Simulation summary

When Zn<sub>2</sub>Be<sub>3</sub>Mg<sub>3</sub>S<sub>8</sub> (space group C2/m) is calculated with PBE, the hole mass (harmonic mean over directions) is 0.801 m_e.
When orthorhombic TiBaO<sub>3</sub> (+3% uniaxial strain along [010]) is calculated with PBEsol+U, the hole mass (harmonic mean over directions) is 1.245 m_e.
When ordered Cd<sub>0.25</sub>Zn<sub>0.75</sub>O (space group Cm) (P1 order with 46% unlike pairs) is calculated with PBEsol (remark: doubtful: the gap is so narrow that the bands may be inverted), the hole mass (harmonic mean over directions) is 0.223 m_e.
When WSn<sub>2</sub>SiO<sub>8</sub> (space group R3m) (at 0.5 GPa) is calculated with PBEsol, the hole mass (harmonic mean over directions) is 3.080 m_e.
We ran PBEsol on ordered Ge<sub>1.5</sub>Si<sub>1.5</sub>N<sub>4</sub> (space group Pm) and found that its hole mass (harmonic mean over directions) is 1.230 m_e.
We ran PBE on Sc2GaAlN4 (space group P3m1) and found that its hole mass (harmonic mean over directions) is 3.358 m_e.
When a sheet of SnGeHf<sub>2</sub>O<sub>6</sub> (+0.5% biaxial strain in its plane) is calculated with r2SCAN, the hole mass (harmonic mean over directions) is 1.423 m_e, the energy relative to the unstrained cell is 0.466 meV/atom and the mean in-plane stress, positive in tension is 0.796 N/m.
When InSc3O6 (space group Cm) (+2.4% biaxial strain in the (010) plane) is calculated with PBEsol, the hole mass (harmonic mean over directions) is 2.857 m_e, the energy relative to the unstrained cell is 12.66 meV/atom and the mean in-plane stress, positive in tension is 6.753 GPa.
When rock-salt MgS (space group Fm-3m) (+2.25% biaxial strain in the (111) plane) is calculated with TASK, the hole mass (harmonic mean over directions) is 0.577 m_e.
When NbTaK<sub>2</sub>O<sub>6</sub> (space group P4/mmm) (at 4 GPa) is calculated with rSCAN (remark: doubtful), the hole mass (harmonic mean over directions) is 1.438 m_e.
We ran PBEsol on a sheet of W3S5Se and found that its hole mass (harmonic mean over directions) is 0.421 m_e.
When GeHf5N8 (space group Pm) is calculated with vdW-DF2 (remark: doubtful), the hole mass (harmonic mean over directions) is 1.556 m_e.
We ran PBEsol+U on Mg3Cd2O5 (space group I4/mmm) and found that its hole mass (harmonic mean over directions) is 0.682 m_e.
We ran RPBE on wurtzite BP (space group P63mc) (+1% biaxial strain in the (0001) plane) and found that its hole mass (harmonic mean over directions) is 0.359 m_e.
We ran PBEsol on Zn5Se4Te (space group I-4m2) (+3% shear strain between [110] and [001]) and found that its hole mass (harmonic mean over directions) is 0.231 m_e, its energy relative to the unstrained cell is 2.460 meV/atom and its shear stress is 1.111 GPa.
When ScB<sub>5</sub>N<sub>6</sub> (space group Cm) is calculated with rev-vdW-DF2, the hole mass (harmonic mean over directions) is 2.041 m_e.